Simulation summary

crystal & symmetry & functional & density ρ [g/cm3] & formation energy ΔEcp relative to the most competing phases [meV atom⁻¹] & cohesion energy [eV atom⁻¹] \\
\hline
AcOSe & #64 & r2SCAN & 7.72 & 16 & 5.79 \\